Simulation summary

| Formula | System | Theory | Remark | Result |
|---|---|---|---|---|
| H/O/TiN(111) with a full O layer on the next-layer N sites and an H:O ratio of 1:3, H sitting on O | bis(ethylcyclopentadienyl)ruthenium adsorbed on a full inhibitor layer of trimethoxy(propyl)silane (bound by Si(nPr)(OMe)3 + H* → SiC5H13O2* + CH4O; 1.8 per nm²), slab cell with a surface area of 1.62 nm² | rev-vdW-DF2//r2SCAN+rVV10 | not checked against measurements | molecular adsorption energy (negative if bound) -0.69 eV |
| cobalt–tantalum neutral-atom pair in isolation | classical trajectories on the repulsive branch of the lowest potential curve found, Co impinging on stationary Ta, laboratory impact energy | scalar-relativistic r2SCAN | not checked against measurements | nuclear stopping cross section (at 133 eV) 189 eV Å²; nuclear stopping cross section (at 398 eV) 380 eV Å²; nuclear stopping cross section (at 1326 eV) 753 eV Å²; nuclear stopping cross section (at 3977 eV) 1270 eV Å² |
| one Sn atom on defect-free freestanding single-layer 1H-MoSe₂ | - | r2SCAN+rVV10 | this method missed its lab check | binding energy (at its deepest site, against the free atom, positive if bound) 1.12 eV; energy relative to the free atom (at the transition state for passing through) 3.13 eV; energy relative to bulk Sn (at its deepest site) 2.27 eV; energy relative to bulk Sn (at the transition state for passing through) 6.52 eV |
| the gas-phase dissociative ionization e⁻ + BMe3(AsH3) → BMe2(AsH3) + CH3⁺ + 2 e⁻ | - | ωB97M-V//ωB97X-D3(BJ) | not checked against measurements | thermochemical threshold energy at 0 K 13.85 eV |
| an isolated pair of neutral Ru and Lu atoms | lowest electronic state found, relative to the separate atoms | scalar-relativistic LDA | not checked against measurements | interaction energy (0.8 Å apart) 590.7 eV; interaction energy (0.9 Å apart) 343.0 eV; interaction energy (1 Å apart) 200.6 eV; interaction energy (1.1 Å apart) 117.9 eV; interaction energy (1.2 Å apart) 68.56 eV; interaction energy (1.3 Å apart) 38.56 eV |
| α-cristobalite SiO2(101) with 4.9 single silanols per nm², then modified (added HCl: 3.7 per nm²) | recoil ejection of HCl from the surface, kick along the outward normal to the group HCl as a whole, which has no covalent bonds to the surface and whose Cl is outermost, 1.63 nm² cell at 0 K | r2SCAN | not checked against measurements | frozen-atom removal energy (to take neutral HCl far away with every atom frozen) 0.77 eV |
| aqueous conversion of [Sr(NO3)(H2O)8]⁺ (capped square antiprismatic, singlet, ligand bound by 1 O) to [Sr(NO3)(H2O)7]⁺ (capped square antiprismatic, singlet, ligand bound by 2 O) | balanced by liquid water; ligand, in any protonation state: nitrate | ωB97M-V/SMD//B3LYP-D4 with 12 explicit outer waters and a learned potential's vibrations | not checked against measurements; unsure by about 10 kJ/mol | standard Gibbs energy change at 25 °C 2.0 kJ/mol |
| [Cu(CH₂N₅)(OH)(H₂O)₃] dissolved in water | square pyramidal, doublet, ligand bound by 1 ring N; ligand, in any protonation state: 5-aminotetrazolate | ωB97M-V/SMD//B3LYP-D4 with no outer waters | - | Wiberg bond order from Cu to the ligand's ring N 0.24; Wiberg bond order from Cu to hydroxide 0.34; lowest Wiberg bond order from Cu to water 0.06; highest Wiberg bond order from Cu to water 0.15 |
| bare p(2×2) reconstruction of Ge(100), dimers buckled | reaction Hf(NMe2)4 → Hf(NMe2)3* + NMe2* (dissociative adsorption), lateral cell area of 1.28 nm² | RPBE//r2SCAN+rVV10 | r2SCAN+rVV10 missed its lab check on barriers | activation barrier (from the adsorbed state) 0.53 eV; transition-state energy (relative to the separated reactants) 0.51 eV; reverse barrier 0.15 eV |
| m-HfO₂ | Se substitutional on O, O site, CN = 3 (Hf), d_avg = 2.08 Å, M = 0 μB (q = +2), 1 μB (q = +1) | DD-r2SCAN | it has rearranged away from the named sites; one charge is never the lowest (negative U) | transition level above valence band (+2/+1) 2.89 eV; transition level below conduction band (+2/+1) 3.69 eV |
| polar orthorhombic (Pca21) Hf0.5Zr0.5O2 with Gd on 6.25% of the cation sites, Ti on 3.12% of the cation sites and compensating vacancies on 1.56% of the O sites | stress-free, one quasi-random Zr15Hf14Gd2TiO63 cell, uniform polarization reversal with oxygen crossing the cation planes, through Pbcm | r2SCAN+rVV10 | 4f levels left out | volume per cation site (at the transition state) 33.33 Å³; calculated band gap (at the transition state) 3.21 eV |
| gas-phase dissociative ionization e⁻ + PH2(iPr) → PH(iPr)⁺ (rearranged) + H + 2 e⁻ | - | r2SCAN-D4//ωB97X-D3(BJ) | not checked against measurements | thermochemical threshold energy at 0 K 11.11 eV |
| reaction TaCp(CO)4(g) + 4 SiH3Cl(g) → TaSi2(s) + 2 SiH2Cl2(g) + 5/2 C2H4(g) + 4 CO(g) + 3/2 H2(g) | - | rev-vdW-DF2 | this method missed its lab check, putting depositions too far uphill | electronic reaction energy 1.97 eV; reaction free energy with each gas at 1 bar (200 °C) -1.35 eV; reaction free energy with each gas at 1 bar (300 °C) -2.04 eV; reaction free energy with each gas at 1 bar (400 °C) -2.72 eV |
| surface-bound CHC on silicon-terminated CoSi₂(111) | - | rev-vdW-DF2 | - | shortest bond from adsorbate C to surface Si 1.79 Å; shortest bond from adsorbate C to surface Co 1.95 Å; C-C bond length within the adsorbate 1.34 Å; C-H bond length within the adsorbate 1.10 Å |
| two-Si-backed N dangling-bond trap near the Si₃N₄-on-Si(001) interface | d_int = 0.1 Å (in a-Si₃N₄, from interface #2) | HISS | one site in one model; the same calculation in HSE06 missed its lab check | effective correlation energy U (charge 0) 0.74 eV |
| InGaZnO₄ in a low-density amorphous state at 5.24 g/cm³ | O atom (neighbours Zn at 1.91 Å (which has 4 O), Zn at 1.97 Å (4 O), In at 2.11 Å (6 O)), no defects, quench #3 | HSE06 ΔSCF on r2SCAN geometries | not checked against measurements; a learned potential made the glass | core-level O 1s binding-energy shift (relative to its element's mean in the defect-free film) -0.81 eV |